HfCoAl5 (P4/mmm)
functional: PET-OMat-S (machine-learned potential)
wavenumber of the lowest-lying optical phonon at the Brillouin zone centre (negative if imaginary): 143.2 cm⁻¹

Al3B3P4As2 (No. 156)
functional: GGA-PBEsol
wavenumber of the lowest-lying optical phonon at the Brillouin zone centre (negative if imaginary): 54.84 cm⁻¹

AlCrTi4N2 (No. 187)
functional: MACE-MPA-0 (machine-learned potential)
wavenumber of the lowest-lying optical phonon at the Brillouin zone centre (negative if imaginary): 85.24 cm⁻¹

Ni5Pd (No. 12)
functional: MACE-MPA-0 (machine-learned potential)
wavenumber of the lowest-lying optical phonon at the Brillouin zone centre (negative if imaginary): 114.5 cm⁻¹

Al4Ga4Se7S (No. 156)
functional: rVV10
wavenumber of the lowest-lying optical phonon at the Brillouin zone centre (negative if imaginary): 13.17 cm⁻¹

double perovskite UMgBa2O6, (111)-plane biaxial strain: +2%
functional: GGA-PBEsol
wavenumber of the lowest-lying optical phonon at the Brillouin zone centre (negative if imaginary): -82.06 cm⁻¹
one-third of the trace of the high-frequency dielectric tensor: 4.392
mean long-wavelength refractive index: 2.096
birefringence Δn (ne − no): -0.008

RhV5Si2 (No. 115)
functional: PET-OMat-S (machine-learned potential)
wavenumber of the lowest-lying optical phonon at the Brillouin zone centre (negative if imaginary): 156.6 cm⁻¹

InN, +2.25% biaxial strain in (0001), no Poisson relaxation
functional: GFN1-xTB (tight binding)
wavenumber of the lowest-lying optical phonon at the Brillouin zone centre (negative if imaginary): 68.54 cm⁻¹